First-principles data

When LaZrFe2Ge2C [No. 8] is calculated with r²SCAN, the DOS-weighted average of E − E_F over occupied Fe 3d states is -2.98 eV, the 4s orbital population per Ge atom (occupied states) is 1.4, the DOS-weighted average of E − E_F over occupied Ge 4s states is -9.10 eV, the 4p orbital population per Ge atom (occupied states) is 3.1, the DOS-weighted average of E − E_F over occupied Ge 4p states is -3.17 eV and the 2p orbital population per C atom (occupied states) is 3.4.